{"compound": "ScSeI", "space_group": "Pmmn, orthorhombic", "method": "r²SCAN+rVV10", "field gradient Vzz (I) [×10²¹ V/m²]": -16.7, "field gradient's asymmetry (I)": 0.14, "quadrupole coupling size (I) [MHz]": 278, "highest NQR line (I) [MHz]": 83.0}
{"compound": "CoMnY2Ge2C", "space_group": "Cm, monoclinic", "method": "r2SCAN meta-GGA", "field gradient Vzz (Mn) [×10²¹ V/m²]": -5.04, "field gradient's asymmetry (Mn)": 0.08, "quadrupole coupling size (Mn) [MHz]": 40.2, "highest NQR line (Mn) [MHz]": 12.1, "field gradient Vzz (Co) [×10²¹ V/m²]": -1.87, "field gradient's asymmetry (Co)": 0.52}
{"compound": "BaAu2Ga6", "space_group": "P4/mmm", "method": "r2SCAN meta-GGA", "field gradient Vzz (Ba) [×10²¹ V/m²]": 3.15, "field gradient's asymmetry (Ba)": 0.00, "quadrupole coupling size (Ba) [MHz]": 17.9, "highest NQR line (Ba) [MHz]": 8.97}
{"compound": "YCl3·6H2O", "space_group": "P2/c, monoclinic", "method": "r²SCAN+rVV10", "field gradient Vzz (Y) [×10²¹ V/m²]": -4.76, "field gradient's asymmetry (Y)": 0.91}
{"compound": "CdHg2S3", "space_group": "Cc, monoclinic", "method": "r²SCAN+rVV10", "field gradient Vzz (Cd) [×10²¹ V/m²]": -0.32, "field gradient's asymmetry (Cd)": 0.45}
{"compound": "RhAcSiN", "space_group": "P4/nmm, tetragonal", "method": "r2SCAN meta-GGA", "field gradient Vzz (N) [×10²¹ V/m²]": -0.70, "field gradient's asymmetry (N)": 0.00, "quadrupole coupling size (N) [MHz]": 0.348, "highest NQR line (N) [MHz]": 0.261}
{"compound": "CoSiF6·6H2O", "space_group": "P-1, triclinic", "method": "r²SCAN+U+rVV10", "field gradient Vzz (Co) [×10²¹ V/m²]": 10.8, "field gradient's asymmetry (Co)": 0.11, "quadrupole coupling size (Co) [MHz]": 110, "highest NQR line (Co) [MHz]": 23.4, "field gradient Vzz (Si) [×10²¹ V/m²]": 0.097, "field gradient's asymmetry (Si)": 0.81}
{"compound": "C16H6Cl2N4", "space_group": "P21/c", "method": "r²SCAN+rVV10", "field gradient Vzz (Cl) [×10²¹ V/m²]": 35.4, "field gradient's asymmetry (Cl)": 0.18, "quadrupole coupling size (Cl) [MHz]": 69.9, "highest NQR line (Cl) [MHz]": 35.1}
{"compound": "Ca2SrF6", "space_group": "I4/mmm, tetragonal", "method": "r2SCAN meta-GGA", "field gradient Vzz (Sr) [×10²¹ V/m²]": -3.35, "field gradient's asymmetry (Sr)": 0.00, "quadrupole coupling size (Sr) [MHz]": 24.7, "highest NQR line (Sr) [MHz]": 4.12, "field gradient Vzz (Ca) [×10²¹ V/m²]": 0.47, "field gradient's asymmetry (Ca)": 0.00}
{"compound": "RaLiH3", "space_group": "Pm-3m, cubic", "method": "r2SCAN meta-GGA", "field gradient Vzz (Li) [×10²¹ V/m²]": 0.00, "field gradient Vzz (Ra) [×10²¹ V/m²]": 0.00, "field gradient Vzz (H) [×10²¹ V/m²]": 0.074, "field gradient's asymmetry (H)": 0.00, "quadrupole coupling size (H) [MHz]": 0.0051, "highest NQR line (H) [MHz]": 0.0038}
{"compound": "AlGaAu2La", "space_group": "P4/nmm, tetragonal", "method": "r2SCAN meta-GGA", "field gradient Vzz (La) [×10²¹ V/m²]": 5.21, "field gradient's asymmetry (La)": 0.00, "quadrupole coupling size (La) [MHz]": 25.9, "highest NQR line (La) [MHz]": 5.56, "field gradient Vzz (Ga) [×10²¹ V/m²]": 0.50, "field gradient's asymmetry (Ga)": 0.00}
{"compound": "ordered Cs0.75Rb0.25Au", "space_group": "Pmmm, orthorhombic", "method": "r2SCAN meta-GGA", "field gradient Vzz (Rb) [×10²¹ V/m²]": 0.74, "field gradient's asymmetry (Rb)": 0.77, "quadrupole coupling size (Rb) [MHz]": 2.38, "highest NQR line (Rb) [MHz]": 1.30}
{"compound": "C24H28F10N2O6", "space_group": "P-1, triclinic", "method": "r²SCAN+rVV10", "field gradient Vzz (N) [×10²¹ V/m²]": -8.59, "field gradient's asymmetry (N)": 0.42, "quadrupole coupling size (N) [MHz]": 4.24, "highest NQR line (N) [MHz]": 3.63}
{"compound": "TaPaLi2O6", "space_group": "P21/c, monoclinic", "method": "r2SCAN meta-GGA", "field gradient Vzz (Li) [×10²¹ V/m²]": 0.21, "field gradient's asymmetry (Li)": 0.65, "quadrupole coupling size (Li) [MHz]": 0.200, "highest NQR line (Li) [MHz]": 0.107, "field gradient Vzz (Pa) [×10²¹ V/m²]": -7.66, "field gradient's asymmetry (Pa)": 0.71}
{"compound": "CuCoZr2", "space_group": "P4/mmm, tetragonal", "method": "r2SCAN meta-GGA", "field gradient Vzz (Zr) [×10²¹ V/m²]": 0.25, "field gradient's asymmetry (Zr)": 0.00, "quadrupole coupling size (Zr) [MHz]": 1.07, "highest NQR line (Zr) [MHz]": 0.320, "field gradient Vzz (Co) [×10²¹ V/m²]": -0.50, "field gradient's asymmetry (Co)": 0.00}
{"compound": "Li2CeYTe4", "space_group": "P2/m", "method": "r²SCAN+rVV10", "field gradient Vzz (Y) [×10²¹ V/m²]": -0.42, "field gradient's asymmetry (Y)": 0.13}
{"compound": "CuSbF5", "space_group": "C2/c, monoclinic", "method": "r²SCAN+U+rVV10", "field gradient Vzz (Cu) [×10²¹ V/m²]": -21.3, "field gradient's asymmetry (Cu)": 0.09, "quadrupole coupling size (Cu) [MHz]": 113, "highest NQR line (Cu) [MHz]": 56.8, "field gradient Vzz (Sb) [×10²¹ V/m²]": -30.8, "field gradient's asymmetry (Sb)": 0.07}
{"compound": "C16H21AlClN", "space_group": "P-1, triclinic", "method": "r²SCAN+rVV10", "field gradient Vzz (N) [×10²¹ V/m²]": -6.66, "field gradient's asymmetry (N)": 0.32, "quadrupole coupling size (N) [MHz]": 3.29, "highest NQR line (N) [MHz]": 2.73, "field gradient Vzz (Al) [×10²¹ V/m²]": -7.13, "field gradient's asymmetry (Al)": 0.47}
{"compound": "CsPF6", "space_group": "R-3m, rhombohedral", "method": "r2SCAN meta-GGA", "field gradient Vzz (F) [×10²¹ V/m²]": 18.9, "field gradient's asymmetry (F)": 0.03}
{"compound": "CuPt2SrSi2", "space_group": "P-3m1, trigonal", "method": "r2SCAN meta-GGA", "field gradient Vzz (Sr) [×10²¹ V/m²]": -3.36, "field gradient's asymmetry (Sr)": 0.00, "quadrupole coupling size (Sr) [MHz]": 24.8, "highest NQR line (Sr) [MHz]": 4.13, "field gradient Vzz (Cu) [×10²¹ V/m²]": 2.13, "field gradient's asymmetry (Cu)": 0.00}
{"compound": "SnInPt2Sr", "space_group": "P21/m, monoclinic", "method": "r2SCAN meta-GGA", "field gradient Vzz (Sr) [×10²¹ V/m²]": 3.06, "field gradient's asymmetry (Sr)": 0.71, "quadrupole coupling size (Sr) [MHz]": 22.5, "highest NQR line (Sr) [MHz]": 3.60, "field gradient Vzz (In) [×10²¹ V/m²]": 1.08, "field gradient's asymmetry (In)": 0.83}
{"compound": "ZnLi2GeO4", "space_group": "Pmn21, orthorhombic", "method": "r2SCAN meta-GGA", "field gradient Vzz (Li) [×10²¹ V/m²]": -0.047, "field gradient's asymmetry (Li)": 0.29, "quadrupole coupling size (Li) [MHz]": 0.045, "highest NQR line (Li) [MHz]": 0.023, "field gradient Vzz (Zn) [×10²¹ V/m²]": -2.24, "field gradient's asymmetry (Zn)": 0.76}
{"compound": "Zn2NpI8", "space_group": "C2/m", "method": "r²SCAN+rVV10", "field gradient Vzz (Zn) [×10²¹ V/m²]": -4.46, "field gradient's asymmetry (Zn)": 0.05, "quadrupole coupling size (Zn) [MHz]": 13.1, "highest NQR line (Zn) [MHz]": 3.94}
{"compound": "MnAgKBr4", "space_group": "P21/m, monoclinic", "method": "r²SCAN+U+rVV10", "field gradient Vzz (K) [×10²¹ V/m²]": -0.87, "field gradient's asymmetry (K)": 0.52, "quadrupole coupling size (K) [MHz]": 1.27, "highest NQR line (K) [MHz]": 0.665, "field gradient Vzz (Ag) [×10²¹ V/m²]": -5.20, "field gradient's asymmetry (Ag)": 0.96}
{"compound": "Ru2Mg3", "space_group": "P4132, cubic", "method": "r2SCAN meta-GGA", "field gradient Vzz (Mg) [×10²¹ V/m²]": 1.96, "field gradient's asymmetry (Mg)": 0.09, "quadrupole coupling size (Mg) [MHz]": 9.41, "highest NQR line (Mg) [MHz]": 2.82, "field gradient Vzz (Ru) [×10²¹ V/m²]": -7.07, "field gradient's asymmetry (Ru)": 0.00}
{"compound": "Nb2CrSe4", "space_group": "C2/m, monoclinic", "method": "r2SCAN meta-GGA", "field gradient Vzz (Cr) [×10²¹ V/m²]": -4.28, "field gradient's asymmetry (Cr)": 0.39, "quadrupole coupling size (Cr) [MHz]": 15.5, "highest NQR line (Cr) [MHz]": 7.96, "field gradient Vzz (Nb) [×10²¹ V/m²]": -2.66, "field gradient's asymmetry (Nb)": 0.12}
{"compound": "TiCr2MnO6", "space_group": "R3, rhombohedral", "method": "r²SCAN+U", "field gradient Vzz (Mn) [×10²¹ V/m²]": 4.00, "field gradient's asymmetry (Mn)": 0.00, "quadrupole coupling size (Mn) [MHz]": 31.9, "highest NQR line (Mn) [MHz]": 9.57, "field gradient Vzz (Ti) [×10²¹ V/m²]": 3.07, "field gradient's asymmetry (Ti)": 0.00}
{"compound": "FeAsSe", "space_group": "Pmn21, orthorhombic", "method": "r2SCAN meta-GGA", "field gradient Vzz (Se) [×10²¹ V/m²]": 13.3, "field gradient's asymmetry (Se)": 0.03}
{"compound": "Ga8Ge", "space_group": "Fmmm, orthorhombic", "method": "r2SCAN meta-GGA", "field gradient Vzz (Ge) [×10²¹ V/m²]": -6.22, "field gradient's asymmetry (Ge)": 0.26, "quadrupole coupling size (Ge) [MHz]": 29.5, "highest NQR line (Ge) [MHz]": 4.89}
{"compound": "Pd3Te2", "space_group": "Ibam, orthorhombic", "method": "r2SCAN meta-GGA", "field gradient Vzz (Te) [×10²¹ V/m²]": -6.49, "field gradient's asymmetry (Te)": 0.70}
{"compound": "Ga4Mg", "space_group": "I4/mmm, tetragonal", "method": "r2SCAN meta-GGA", "field gradient Vzz (Mg) [×10²¹ V/m²]": 0.28, "field gradient's asymmetry (Mg)": 0.00, "quadrupole coupling size (Mg) [MHz]": 1.35, "highest NQR line (Mg) [MHz]": 0.405}
{"compound": "BiNi2InO6", "space_group": "R3", "method": "r²SCAN+U", "field gradient Vzz (Bi) [×10²¹ V/m²]": 8.96, "field gradient's asymmetry (Bi)": 0.00, "quadrupole coupling size (Bi) [MHz]": 91.5, "highest NQR line (Bi) [MHz]": 15.2, "field gradient Vzz (In) [×10²¹ V/m²]": 6.68, "field gradient's asymmetry (In)": 0.00}